scalar-relativistic r²SCAN run on pair of neutral Mo and Sn atoms in vacuum, lowest electronic state found, the interaction energy over the bare nuclei's repulsion (remark: not checked against measurements) finished: screening function Φ(R = 0.8 Å) = 0.0158, screening function Φ(R = 0.9 Å) = 0.0110, screening function Φ(R = 1 Å) = 0.00784, screening function Φ(R = 1.1 Å) = 0.00571, screening function Φ(R = 1.2 Å) = 0.00418, screening function Φ(R = 1.3 Å) = 0.00305
r²SCAN with semicore states run on amorphous phase of In-Ga-Zn-O with 3:1:2 cation stoichiometry, Zn atom (bonded to 4 O at 1.95 to 2.04 Å), defect-free, quenched sample 5 (remark: such values missed their lab check; a learned potential made the glass) finished: ⁶⁷Zn C_Q = 14.7 MHz
PBE0-D3(BJ)/SMD//B3LYP-D4 run on process H2O2 + Si(SiH3)(OSiH3)3 → H2O + Si(OSiH3)4 in the aqueous phase, undissociated molecules at 1 mol/L in pure water, no explicit solvent (remark: checked against only a few measurements) finished: free energy of reaction ΔG_r (T = 25 °C) = -519.8 kJ/mol
ωB97M-V//PBE0-D3(BJ) run on gaseous VCl2 finished: relative energy of the broken-symmetry doublet (quartet = 0) = 76.8 kJ/mol
HSE06 ΔSCF on r²SCAN geometries run on monoclinic ZrO2 (P2_1/c), Pt dopant on a Zr site (Pt_Zr), charge -2, atom: Zr with 7 O at 1.96 to 2.30 Å, 4.1 Å from the defect (remark: such values missed their lab check, which had only other elements) finished: binding-energy shift of the Zr 3d photoemission peak from its position in the defect-free material = -0.71 eV
r²SCAN on r²SCAN+rVV10 geometries run on uncovered (111) face of rhodium, C atom (bonded to 3 H and N; one of 2 alike) of intact adsorbed SiMe3(NMe2), coverage 1.01 per nm² finished: ground-state Bader charge of C = 0.31 e, QTAIM charge of C in the presence of the core hole, including the hole's charge = -0.80 e, ΔN_Bader of the adsorbate (core-hole state minus ground state, overestimates charge transfer) = 0.44
DFT-r2SCAN run on Cu (Fm-3m), Mn on Cu's site finished: m_loc (solute) = 3.9 μ_B, ΔM_tot (defective minus pristine cell) = 4.3 μ_B
rev-vdW-DF2 run on CH3CHOH on F-precovered Mo(110) (10.7 F/nm²), 1.12 nm² cell (remark: this method missed its lab check on clean surfaces; the layer rearranges into a higher form than its reference, and a lower one may exist; the layer has a lower arrangement that the search missed) finished: E_f [CH4(g)/H2O(g)/H2(g) reference] = 1.21 eV, change in adsorption energy relative to the clean surface (positive = weaker binding) = 0.23 eV